* bare Ru(0001), O atom (bonded to C and Ru; O-C 1.27 Å, O-Ru 2.05 Å) of intact adsorbed Ru(acac)3, coverage 0.63 per nm²: r2SCAN ΔSCF on r2SCAN+rVV10 geometries (remark: not checked against measurements; partly dissociated, with a bond stretched by over 18%; a charge-transfer final state, so the main line may lie higher) work-function-corrected O 1s binding energy shift vs. O with 2 bonded H neighbours in H<sub>2</sub>O vapour (Φ of the adsorbate-free surface added) -3.48 eV, final-state (FS) term of the O 1s CLS (ref. O bound to 2 H in H<sub>2</sub>O gas, adsorbate-free surface WF added) -4.98 eV
* a-InGaZnO (In:Ga:Zn = 3:1:1), O atom (of a hydroxyl; neighbours Ga at 1.92 Å (which has 6 O), Zn at 2.03 Å (5 O), In at 2.59 Å (6 O); H at 0.984 Å; 0.98 Å from the defect) at interstitial H (charge +1; as a hydroxyl; nearest metals Ga at 2.4 Å, Zn at 2.4 Å, Zn at 2.7 Å, In at 3.0 Å and In at 3.2 Å): LAK ΔSCF on r2SCAN geometries (remark: a learned potential made the glass; without the cell's charged background, about 0.2 eV higher per unit of positive charge) O 1s binding energy relative to the average for oxygen in the defect-free film 1.56 eV
* SiO<sub>2</sub> on (11-20)-oriented SiC (4H polytype), O atom (bonded to 2 Si at 1.64 to 1.65 Å with an angle of 139°; 2.1 Å from the defect's centre; 1.1 Å into the amorphous SiO2 from the interface) at a Si vacancy (charge -2; 0.7 Å into the 4H-SiC from the interface) in a stack: HSE06 ΔSCF (remark: atoms' shifts narrowly missed their lab check; one small model of the interface; atoms move off their sites; not converged with the cell's size) XPS binding-energy shift of O 1s from the same atom's defect-free value -0.97 eV
* amorphous InGaZn<sub>4</sub>O<sub>7</sub> capped with amorphous HfO<sub>2</sub>, O atom (bonded to 1 Ga at 1.85 Å and 3 Zn at 2.06 to 2.18 Å; 4.9 Å from the defect's centre; 5.9 Å into the amorphous InGaZn4O7 from the other interface) at an O vacancy (charge +2; 5.5 Å into the amorphous InGaZn4O7 from the interface) in a stack: HSE06 ΔSCF (remark: atoms' shifts narrowly missed their lab check; one small model of the interface; includes a wider rearrangement of the stack) XPS binding-energy shift of O 1s from the same atom's defect-free value 0.71 eV
* a-InGaZnO (In:Ga:Zn = 2:3:1), O atom (neighbours Ga at 1.88 Å (which has 5 O), Zn at 1.97 Å (4 O), Zn at 2.01 Å (4 O), Ga at 2.06 Å (5 O)), defect-free, quenched sample 5: LAK ΔSCF on r2SCAN geometries (remark: not checked against measurements; a learned potential made the glass) O 1s binding energy relative to the average for oxygen in the defect-free film 0.24 eV
* amorphous In-Ga-Zn oxide (In:Ga:Zn = 5:1:6), O atom (neighbours Zn at 1.97 Å (which has 4 O), Zn at 1.97 Å (4 O), Zn at 2.03 Å (5 O), In at 2.26 Å (6 O); 3.99 Å from the defect) at an O vacancy holding one H (charge -1; as H on metal; the missing O was bonded to 4 In; nearest metals In at 1.5 Å, In at 2.1 Å, In at 2.2 Å, In at 2.5 Å and Zn at 3.7 Å): r2SCAN ΔSCF (remark: not checked against measurements; a learned potential made the glass; it may ionize in a larger cell; metals trap two of the electrons, and in HSE06 such forms are almost never as stable as charge +1; without the cell's charged background, about 0.2 eV higher per unit of positive charge) O 1s binding energy relative to the average for oxygen in the defect-free film -0.19 eV
* fluorine-passivated Si(100)-2×1 surface with a single F on every dimer atom, O atom (in O2Ru; bonded to Ru) of reacted RuO4 (split into O2Ru (on Si) and 2 × O (on Si)), coverage 0.85 per nm²: r2SCAN ΔSCF on r2SCAN+rVV10 geometries (remark: not checked against measurements; other products may be lower; less sure, as electrons probably drifted into a level that the hole pulls down) O 1s BE shift (reference: O attached to Ru in RuO<sub>4</sub> vapor) -2.83 eV, final-state effect on the O 1s core-electron binding energy shift from O bonded to Ru in gaseous RuO<sub>4</sub> -3.42 eV
* hydroxylated monoclinic ZrO2(001), with 7.5 bridging OH per nm², O atom (in Cl2HHfO; bonded to H and Hf, and to Zr of the surface) of the adsorbed product of the step O-HfCl3* + H2O → O-HfCl2(OH)* + HCl (earlier: HfCl4 binds at O-H and loses Cl as HCl), coverage 0.93 per nm²: r2SCAN ΔSCF on r2SCAN+rVV10 geometries (remark: not checked against measurements; the product may have lower forms) O 1s XPS peak shift in binding energy, referenced to O with 2 bonded H neighbours in H<sub>2</sub>O vapour -2.88 eV, O 1s BE shift, initial-state part (reference: O bonded to 2 H in gas-phase H<sub>2</sub>O) 0.32 eV, final-state term of ΔBE(O 1s) vs. gas-phase H<sub>2</sub>O (reference O bonded to 2 H) -3.20 eV
* zinc-blende GaP (space group F-43m), Cd on Ga's site next to O on P's site, charge -2, atom: O with 2 Ga at 1.87 Å and 1 Cd at 2.32 Å, part of the defect: HSE06 ΔSCF on r2SCAN geometries (remark: such values missed their lab check; one k-point can split like atoms by about 0.3 eV) ΔE<sub>B</sub>(O 1s) relative to O_P (q = +1) -2.17 eV
* gaseous ethylene glycol, O atom (bonded to H and C; O-C 1.43 Å), isolated molecule: CCSD(T) with a fixed core hole on r2SCAN+rVV10 geometries O 1s XPS peak shift in binding energy, referenced to O with 2 bonded H neighbours in H<sub>2</sub>O vapour -0.63 eV
* amorphous Al<sub>2</sub>O<sub>3</sub> capped with amorphous HfO<sub>2</sub>, O atom (bonded to 3 Al at 1.78 to 2.01 Å and 1 Hf at 2.66 Å; 2.4 Å from the defect's centre; 1.5 Å into the amorphous Al2O3 from the interface) at an O vacancy (charge 0; 0.3 Å into the amorphous Al2O3 from the interface) in a stack: r2SCAN ΔSCF on HSE06 geometries (remark: atoms' shifts narrowly missed their lab check; one small model of the interface) ΔBE(O 1s) vs. the interior mean of defect-free amorphous Al<sub>2</sub>O<sub>3</sub> 0.24 eV
* amorphous In-Ga oxide (In:Ga = 2:1), O atom (of those within 4 Å) whose 1s level changes most at interstitial H (charge -1): LAK ΔSCF on r2SCAN geometries (remark: not checked against measurements; a learned potential made the glass; without the cell's charged background, about 0.2 eV higher per unit of positive charge; some sites aren't minima in HSE06; some sites include a lasting rearrangement of the glass; most sites probably have a lower form) avg. ΔBE(O 1s) (32 sites, vs. mean O BE of the defect-free film) -0.33 eV, lowest O 1s core-level shift among 32 sites, relative to the mean O 1s binding energy of the defect-free film -0.90 eV, O 1s core-level binding energy shift relative to the O average in the defect-free film (maximum over 32 sites) 0.53 eV, average O 1s BE shift for the 10 sites with 2 In and 1 Ga nearest neighbors (vs. the O mean in the defect-free film) -0.54 eV, average O 1s BE shift for the 3 sites with 2 In and 2 Ga nearest neighbors (vs. the O mean in the defect-free film) -0.25 eV, site-averaged O 1s CLS in 3-fold indium coordination (6 sites, site BE minus mean O BE in the defect-free film) -0.26 eV
* bare Cu(111) surface, O atom (in C4FeO4; bonded to C; one of 4 alike) of reacted Fe(CO)5 (split into C4FeO4 (on Cu) and CO (on Cu)), coverage 1.14 per nm²: PBEsol ΔSCF on r2SCAN+rVV10 geometries (remark: not checked against measurements; other products may be lower) ΔE<sub>B</sub>(O 1s) + Φ(adsorbate-free surface), relative to the average over 5 O bonded to C in gaseous Fe(CO)<sub>5</sub> -3.49 eV
* Al2O3 on cation-terminated In0.5Ga0.5As(001), O atom (bonded to 3 Al at 1.77 to 1.80 Å; 2.3 Å from the defect's centre; 2.7 Å into the amorphous Al2O3 from the interface) at an O vacancy (charge 0; 1.7 Å into the amorphous Al2O3 from the interface) in a stack: PBEsol ΔSCF on HSE06 geometries (remark: atoms' shifts narrowly missed their lab check; one small model of the interface; the alloy is an ordered stand-in; includes a wider rearrangement of the stack; its carriers may lie in a trap of the stack's own) ΔBE(O 1s) vs. the interior mean of defect-free amorphous Al<sub>2</sub>O<sub>3</sub> 0.81 eV, initial-state contribution to the O 1s core-level shift relative to the mean line position inside defect-free amorphous Al<sub>2</sub>O<sub>3</sub> 0.86 eV, final-state relaxation component of the oxygen 1s photoemission shift from the average line inside the amorphous Al<sub>2</sub>O<sub>3</sub> before the defect is introduced -0.05 eV
* bare Co(0001) surface, O atom (bonded to 2 O) of intact adsorbed O3, coverage 1.19 per nm²: RPBE ΔSCF on r2SCAN+rVV10 geometries (remark: not checked against measurements; at best metastable, as a reacted form is lower) core-level O 1s binding-energy shift (relative to O bonded to 2 O in gaseous O3, after adding the adsorbate-free surface's work function) -9.60 eV
* TaN(001)/a-Al<sub>2</sub>O<sub>3</sub>/TaN(001) (+4.8 O/nm²), O atom (bonded to 1 Si at 1.69 Å, 1 Al at 1.84 Å and 1 Ta at 2.23 Å; bonded to the added Si; 2.1 Å into the amorphous Al2O3 from the electrode's outer plane) at Si on Al's site (2.9 Å into the amorphous Al2O3 from the electrode's outer plane) in a stack: PBEsol ΔSCF on r2SCAN geometries (remark: atoms' shifts narrowly missed their lab check; one small model of the interface; the stack has a lower, rebuilt form; the shift's zero is unsure by a few tenths of an eV) ΔE<sub>B</sub>(O 1s) relative to the mean E<sub>B</sub> 3 to 5.5 Å from the metal in amorphous Al<sub>2</sub>O<sub>3</sub> without the defect 0.55 eV, initial-state contribution to the O 1s core-level shift relative to the average line 3 to 5.5 Å from the metal in defect-free amorphous Al<sub>2</sub>O<sub>3</sub> 1.08 eV, final-state term of ΔE<sub>B</sub>(O 1s) relative to the mean E<sub>B</sub> at 3–5.5 Å from the metal in defect-free amorphous Al<sub>2</sub>O<sub>3</sub> -0.53 eV
* amorphous In-Ga-Zn oxide (In:Ga:Zn = 2:1:2), O atom (of a hydroxyl; neighbours In at 2.16 Å (which has 5 O), In at 2.22 Å (5 O), Zn at 2.33 Å (5 O); H at 0.981 Å; 0.98 Å from the defect) at two interstitial H from a split H2 (charge 0; as one H on metal and a hydroxyl; the metals nearest to either H are Zn at 1.6 Å, In at 2.7 Å, In at 2.8 Å, Zn at 2.8 Å and In at 3.1 Å): LAK ΔSCF on r2SCAN geometries (remark: a learned potential made the glass) O 1s binding energy relative to the average for oxygen in the defect-free film 1.40 eV
* hydroxyl-covered (0001) face of alpha-Al<sub>2</sub>O<sub>3</sub> bearing 15.3 bridged OH groups per square nanometre, O atom (in a molecule with no bond to the surface; bonded to C; accepting 2 H bonds from O) of intact adsorbed EtCOOH, coverage 0.73 per nm²: HSE06 ΔSCF on r2SCAN+rVV10 geometries (remark: not checked against measurements) O 1s core-level shift vs. gas-phase propionic acid (O bonded to C) -1.53 eV
* amorphous HfO<sub>2</sub> capped with amorphous La<sub>2</sub>O<sub>3</sub>, O atom (bonded to 3 La at 2.26 to 2.56 Å; 2.4 Å from the defect's centre; 5.3 Å into the amorphous La2O3 from the interface) at an O vacancy (charge +1; spin moment 1 μB; 3.5 Å into the amorphous La2O3 from the interface) in a stack: PBEsol ΔSCF on HSE06 geometries (remark: atoms' shifts narrowly missed their lab check; one small model of the interface; the mean of any spin-split line) ΔBE(O 1s) vs. the interior mean of defect-free amorphous La<sub>2</sub>O<sub>3</sub> -0.27 eV
* amorphous In<sub>3</sub>GaZn<sub>2</sub>O<sub>8</sub> capped with amorphous Al<sub>2</sub>O<sub>3</sub>, O atom (bonded to 1 Ga at 1.83 Å, 1 Zn at 1.84 Å and 1 In at 2.16 Å; 3.7 Å from the defect's centre; 1.8 Å into the amorphous In3GaZn2O8 from the interface) at an In vacancy with added H (charge 0; 1.7 Å into the amorphous In3GaZn2O8 from the interface) in a stack: PBEsol ΔSCF on HSE06 geometries (remark: atoms' shifts narrowly missed their lab check; one small model of the interface) XPS binding-energy shift of O 1s from the same atom's defect-free value -0.14 eV, contribution of initial-state effects to the oxygen 1s XPS shift compared with the same atom without the defect -0.15 eV, final-state contribution to the O 1s core-level shift relative to the same atom without the defect 0.01 eV
* SiO<sub>2</sub>/Al<sub>0.25</sub>Ga<sub>0.75</sub>N system (polar Al<sub>0.25</sub>Ga<sub>0.75</sub>N orientations), O atom (bonded to 1 Si at 1.60 Å and 1 Ga at 1.81 Å with an angle of 120°; 3.1 Å from the defect's centre; 0.9 Å into the amorphous SiO2 from the interface at the metal face (0001) of Al0.25Ga0.75N) at a Ga dangling bond (backed by three N) (charge 0; spin moment 1 μB; 0.5 Å into the Al0.25Ga0.75N from the interface at the metal face (0001) of Al0.25Ga0.75N) in a stack: r2SCAN ΔSCF on HSE06 geometries (remark: atoms' shifts narrowly missed their lab check; one small model of the interface; the mean of any spin-split line) ΔBE(O 1s) vs. the interior mean of defect-free amorphous SiO<sub>2</sub> -1.66 eV
* SiO<sub>2</sub> on fully relaxed (001) Si<sub>0.5</sub>Ge<sub>0.5</sub>, O atom (bonded to 2 Si at 1.61 to 1.63 Å with an angle of 136°; 3.3 Å from the defect's centre; 1.4 Å into the amorphous SiO2 from the interface) at a Ge dangling bond (backed by two Si and one Ge) (charge 0; spin moment 1 μB; 0.9 Å into the Si0.5Ge0.5 from the interface) in a stack: r2SCAN ΔSCF on HSE06 geometries (remark: atoms' shifts narrowly missed their lab check; one small model of the interface; the alloy is an ordered stand-in; the mean of any spin-split line) ΔBE(O 1s) vs. the interior mean of defect-free amorphous SiO<sub>2</sub> -0.69 eV
* a-InGaZnO (In:Ga:Zn = 10:1:1), O atom (of a hydroxyl; neighbours Ga at 1.94 Å (which has 5 O), In at 2.31 Å (4 O), In at 2.52 Å (6 O); H at 0.992 Å; 0.99 Å from the defect) at interstitial H (charge -1; as a hydroxyl; nearest metals Ga at 2.5 Å, In at 2.7 Å, In at 2.9 Å, In at 2.9 Å and In at 2.9 Å): HSE06 ΔSCF on r2SCAN geometries (remark: a learned potential made the glass; metals trap two of the electrons, and in HSE06 such forms are almost never as stable as charge +1; without the cell's charged background, about 0.2 eV higher per unit of positive charge) O 1s binding energy relative to the average for oxygen in the defect-free film 0.62 eV
* amorphous Ga-Zn oxide (Ga:Zn = 1:1), random atom, defect-free: HSE06 ΔSCF on r2SCAN geometries (remark: not checked against measurements; a learned potential made the glass) avg. ΔBE(O 1s) (64 sites, vs. mean O BE of the defect-free film) -0.07 eV, lowest O 1s core-level shift among 64 sites, relative to the mean O 1s binding energy of the defect-free film -1.07 eV, O 1s core-level binding energy shift relative to the O average in the defect-free film (maximum over 64 sites) 0.51 eV, 1σ spread of the O 1s core-level binding-energy shift over 64 sites 0.36 eV, average O 1s BE shift for the 27 sites with 2 Ga and 1 Zn nearest neighbors (vs. the O mean in the defect-free film) -0.03 eV, average O 1s BE shift for the 5 sites with 2 Ga and 2 Zn nearest neighbors (vs. the O mean in the defect-free film) -0.09 eV